Computed values

## LaPd3Se4 [Pm-3n], (210) surface
r²SCAN results
surface energy: 0.77 J m-2